Calculated properties

When the tetragonal PdHg(101)/tetragonal BaWO4(101) interface is calculated with r2SCAN+rVV10 (remark: this method failed a lab check: work of separation), the work per unit area to separate the interface into two free surfaces is 0.422 J/m^2.
When the tetragonal AlInP2(100) [zincblende (110)]/cubic SrTiO3(100) interface, coincidence cell 4 is calculated with r2SCAN+rVV10, the work per unit area to separate the interface into two free surfaces is 1.03 J/m^2, the minimum distance across the interface d_min is 1.86 Å and the interfacial dipole shift is 1.20 eV.